CoAl₂ (Fm3̄m, no. 225) by r2SCAN -> lowest zone-center optical phonon frequency (negative if imaginary) 280.9 cm^-1
Sc₄PtNi₂In (R3̄m, no. 166) by MACE-MPA-0 (machine-learned potential) -> lowest zone-center optical phonon frequency (negative if imaginary) -33.02 cm^-1
InSc₃O₆ (Cm, no. 8) by PBEsol -> lowest zone-center optical phonon frequency (negative if imaginary) 69.06 cm^-1, ε_∞ (isotropic average) 4.641, direction-averaged n(0) 2.154
NaBrF2 (R-3m) by PBEsol -> lowest zone-center optical phonon frequency (negative if imaginary) 133.9 cm^-1, ε_∞ (isotropic average) 2.443, direction-averaged n(0) 1.563
Cd₂SnMgO₄ (Imm2, no. 44) by MACE-MPA-0 (machine-learned potential) -> lowest zone-center optical phonon frequency (negative if imaginary) -73.42 cm^-1
Ga₆AlN₃As₄ (R3m, no. 160) by PET-OMat-S (machine-learned potential) -> lowest zone-center optical phonon frequency (negative if imaginary) 36.45 cm^-1
Mg₅RhZn (P4/mmm, no. 123) by HSE06 -> lowest zone-center optical phonon frequency (negative if imaginary) 96.13 cm^-1
Mn₂Ga₃ (P3̄m1, no. 164) by PET-OMat-S (machine-learned potential) -> lowest zone-center optical phonon frequency (negative if imaginary) 92.29 cm^-1
Ir8Co (I4/mmm) by HSE06 -> lowest zone-center optical phonon frequency (negative if imaginary) 102.0 cm^-1
ScPt₂Pb (Cmcm, no. 63) by PBEsol -> lowest zone-center optical phonon frequency (negative if imaginary) 52.01 cm^-1
Zn₂CdS₃ (Cmc2₁, no. 36) by SevenNet-0+D3(BJ) (machine-learned potential) -> lowest zone-center optical phonon frequency (negative if imaginary) 58.83 cm^-1
C₁₀H₁₂N₂ (Cc, no. 9) by rVV10 -> lowest zone-center optical phonon frequency (negative if imaginary) 32.06 cm^-1
ordered PdGe₀.₅Si₀.₅ (Pmc2₁, no. 26) by MACE-MPA-0 (machine-learned potential) -> lowest zone-center optical phonon frequency (negative if imaginary) 78.52 cm^-1
RhCuPt3 (I4mm) by PET-OMat-S (machine-learned potential) -> lowest zone-center optical phonon frequency (negative if imaginary) 93.57 cm^-1
AlAu₇ (P2/m, no. 10) by SevenNet-0 (machine-learned potential) -> lowest zone-center optical phonon frequency (negative if imaginary) 28.21 cm^-1
Ge₂Sn₄Se₅Te (P3m1, no. 156) by PET-OMAD-S (machine-learned potential) -> lowest zone-center optical phonon frequency (negative if imaginary) 23.81 cm^-1
RbLaS₂ (R3̄m, no. 166), lattice fixed to that of RbLaSe₂ by PBEsol -> lowest zone-center optical phonon frequency (negative if imaginary) 49.62 cm^-1, ε_∞ (isotropic average) 4.595, direction-averaged n(0) 2.144, refractive index difference n_e − n_o -0.276
Co5Al4Sn (P4/mmm) by PBEsol -> lowest zone-center optical phonon frequency (negative if imaginary) 79.11 cm^-1
TaWIrCo5 (Amm2) by HSE06 -> lowest zone-center optical phonon frequency (negative if imaginary) 102.0 cm^-1
C26H16 (P-1), at 1.5 GPa by r2SCAN+D3(BJ) -> lowest zone-center optical phonon frequency (negative if imaginary) 58.40 cm^-1
HfMo3N2 (P4mm) by PET-OMat-S (machine-learned potential) -> lowest zone-center optical phonon frequency (negative if imaginary) 105.4 cm^-1
Al₃NO₇ (R3m, no. 160) by PBEsol -> lowest zone-center optical phonon frequency (negative if imaginary) -128.1 cm^-1, ε_∞ (isotropic average) 3.123, direction-averaged n(0) 1.767, refractive index difference n_e − n_o -0.085
FeCo₃Pd (P2₁/m, no. 11) by EAM (force field) -> lowest zone-center optical phonon frequency (negative if imaginary) 115.2 cm^-1
RuFe₂ZnC (P4/mmm, no. 123) by PBEsol -> lowest zone-center optical phonon frequency (negative if imaginary) 116.2 cm^-1
W₃Ru₄Ti (I4/mmm, no. 139) by HSE06 -> lowest zone-center optical phonon frequency (negative if imaginary) 82.47 cm^-1
Ti₄WMn₅ (P4/mmm, no. 123) by r2SCAN (remark: doubtful) -> lowest zone-center optical phonon frequency (negative if imaginary) 58.86 cm^-1
ordered K₂Au₂Sn₀.₅Ge₀.₅ (C2, no. 5) by PET-MAD-S 1.6 (machine-learned potential) -> lowest zone-center optical phonon frequency (negative if imaginary) 43.50 cm^-1
KSnH (P2₁/m, no. 11) by r2SCAN -> lowest zone-center optical phonon frequency (negative if imaginary) 74.72 cm^-1
RbCoO₆I (P312, no. 149) by MACE-MPA-0 (machine-learned potential) -> lowest zone-center optical phonon frequency (negative if imaginary) 59.78 cm^-1
Ni₂AgCu₅ (C2/m, no. 12) by PET-OMat-S (machine-learned potential) -> lowest zone-center optical phonon frequency (negative if imaginary) 61.99 cm^-1
Ti₅CoZn₄ (P4/mmm, no. 123) by PBEsol -> lowest zone-center optical phonon frequency (negative if imaginary) 54.40 cm^-1
CaGa₂Se₂Te₂ (Cccm, no. 66) by PET-OMAD-S (machine-learned potential) -> lowest zone-center optical phonon frequency (negative if imaginary) 37.60 cm^-1